Calculations on a neutral In vacancy (site 1 of 4) in BaMg4In8 (C2/m) (26-atom cell) with r²SCAN yield a density of states within about 0.4 eV of the Fermi energy of 0.398 states/eV per atom.
With r²SCAN, we obtain for bismuth substituting for antimony (Bi_Sb) (site 2 of 2) in Ga₃PAsSb (Cm) (12.5% Bi-doped) a computed energy gap between occupied and unoccupied states of 0.000 eV.
With MACE-MPA-0 (machine-learned potential), we obtain for a neutral germanium antisite on the aluminum site (Ge_Al) (next to 11 Al and 1 Ge) in Al₈Ge (I4/mmm) (in the germanium-rich limit, using a cell of 27 atoms) a defect formation energy of 0.37 eV.
With LDA, we obtain for Li₂SrAsH (Cmcm) (remark: doubtful: it includes the strain energy of another functional's geometry) an E_f of -0.85 eV atom⁻¹.